DFT results

Crystal, Symmetry, Theory, Density of states within about 0.2 eV of the Fermi level [states/eV per atom]
hexagonal Nb1 Se4 W1, No. 187, r²SCAN, 0.465